Computed values

hybrid DFT (HSE06) predicts that Pd₃CuSn₂ [P4/mmm] has a B0 of 128 GPa.
MACE-MPA-0+D3(BJ) (machine-learned potential) predicts that Na2La4Ta2S11O [P1] has a B0 of 61 GPa.
MACE-MPA-0 (machine-learned potential) predicts that Nb4Ni [C2/m] has a B0 of 182 GPa.
DFT-PBEsol gives Fe₅Ga [Cmmm] a B0 of 183 GPa.
DFT-PBEsol predicts that Li₂TeF₆ [P3̄1m] has a B0 of 55 GPa.
DFT-PBEsol gives SrCaPt2Zn [Imm2] a B0 of 82 GPa.
SevenNet-l3i5 (machine-learned potential) predicts that CsK₂Br₃ [I4/mmm] has a B0 of 12 GPa.
DFT-PBEsol gives Hf₃TiS₈ [R3̄m] a B0 of 47 GPa.
DFT-PBEsol gives TaHfSi₂P₂ [P4mm] a B0 of 166 GPa.
DFT-PBEsol gives V₂WSi₂ [P4/mbm] a B0 of 224 GPa.
rVV10 predicts that Zn₂Cl₃Br [Pmm2] has a B0 of 22 GPa.
DFT-PBEsol predicts that Cd₃HgZn₃S₇ [R3m] has a B0 of 66 GPa.
DFT-PBEsol predicts that SnGe₅C₂ [R3m] has a B0 of 79 GPa.
DFT-PBEsol predicts that Ta2V3Co [R-3m] has a B0 of 226 GPa.
MACE-MPA-0 (machine-learned potential) gives Ca₂HfZrP₄ [P2/m] a B0 of 78 GPa.
hybrid DFT (HSE06) gives Sc6TaSbO2 [Fm-3m] a B0 of 108 GPa.